| formula | case | method | result |
|---|---|---|---|
| rutile SnO₂ | substitutional indium on the tin site (In_Sn), charge +1, spin 1, about C2v symmetry | DD-PBE0 on HSE06 geometries | N↑ − N↓ summed over all In atoms -0.01 electrons; N↑ − N↓ summed over all O atoms 2.04 electrons; N↑ − N↓ summed over all Sn atoms -0.03 electrons |
| bixbyite In₂O₃ | nitrogen-nitrogen pair (N_O–N_O), charge +2, spin 1, about C2 symmetry | HSE06 | N↑ − N↓ summed over all In atoms 0.14 electrons; N↑ − N↓ summed over all N atoms 1.67 electrons; N↑ − N↓ summed over all O atoms 0.18 electrons |